First-principles data

HSE06 gives a platinum substitutional on gallium (Pt(Ga)) in α-GaN (charge 0, spin 3/2, about C3v symmetry, nucleus: Ga with 4 N at 1.93 to 1.95 Å, 3.21 Å from the atom with the most spin, mean of 6 alike) (remark: the isotropic part lacks core polarization) an isotropic ⁶⁹Ga hyperfine coupling a of -4.77 MHz and an axial ⁶⁹Ga hyperfine coupling b (A∥ = a + 2b) of -0.67 MHz.
PBEsol on HSE06 geometries gives a vacancy of O in β-Ga2O3 (C2/m) (charge +1, spin 1/2, on the O site with 3 Ga at a mean 1.91 Å, about Cs symmetry, nucleus: Ga with 5 O at 1.90 to 2.03 Å, 3.49 Å from the atom with the most spin, mean of 2 alike) (remark: this charge is never the stable one; the isotropic part lacks core polarization) an isotropic ⁶⁹Ga hyperfine coupling a of 133 MHz and an axial ⁶⁹Ga hyperfine coupling b (A∥ = a + 2b) of 6.61 MHz.
PBEsol on HSE06 geometries predicts that interstitial F next to interstitial H in InGaZnO4 (P2/m) (Ga and Zn ordered in rows, charge +1, spin 1/2, about C1 symmetry, nucleus: Ga with 5 O at 1.88 to 2.07 Å, 1.91 Å from the atom with the most spin) (remark: a lower, rearranged state exists; the isotropic part lacks core polarization) has an isotropic ⁶⁹Ga hyperfine coupling a of -67.7 MHz and an axial ⁶⁹Ga hyperfine coupling b (A∥ = a + 2b) of -1.05 MHz.
HSE06 predicts that an arsenic-on-gallium antisite (As(Ga)) in ZB GaAs (charge +1, spin 1/2, about Td symmetry, nucleus: Ga with 4 As at 2.45 to 2.46 Å, 6.13 Å from the atom with the most spin, mean of 12 alike) (remark: the isotropic part lacks core polarization) has an isotropic ⁶⁹Ga hyperfine coupling a of 20.4 MHz and an axial ⁶⁹Ga hyperfine coupling b (A∥ = a + 2b) of 1.02 MHz.
PBEsol on HSE06 geometries gives a vacancy of Ga next to a vacancy of P in zinc-blende GaP (F-43m) (charge -1, spin 1/2, about Cs symmetry, nucleus: Ga with 4 P at 2.36 to 2.38 Å, 3.75 Å from the atom with the most spin, mean of 2 alike) (remark: this charge is never the stable one; the isotropic part lacks core polarization) an isotropic ⁶⁹Ga hyperfine coupling a of 42.2 MHz and an axial ⁶⁹Ga hyperfine coupling b (A∥ = a + 2b) of 2.47 MHz.
HSE06 gives a gallium substitutional on silicon neighboring a hydrogen interstitial defect (Ga(Si)–H(i)) in α-quartz SiO2 (charge -1, spin 1/2, about C1 symmetry, nucleus: Ga with 3 O at 1.82 to 1.93 Å, part of the defect and with the most spin) (remark: this charge is never the stable one; the isotropic part lacks core polarization) an isotropic ⁶⁹Ga hyperfine coupling a of 4435 MHz and an axial ⁶⁹Ga hyperfine coupling b (A∥ = a + 2b) of 92.5 MHz.
DD-PBE0 on HSE06 geometries predicts that a substitutional gallium dopant neighboring a substitutional indium dopant (Ga(Si)–In(Si)) in Si-I (charge -1, spin 1/2, about C3v symmetry, nucleus: Ga with 3 Si at 2.36 to 2.37 Å and 1 In at 2.68 Å, part of the defect and with the most spin) (remark: the isotropic part lacks core polarization) has an isotropic ⁶⁹Ga hyperfine coupling a of 21.5 MHz and an axial ⁶⁹Ga hyperfine coupling b (A∥ = a + 2b) of 77.6 MHz.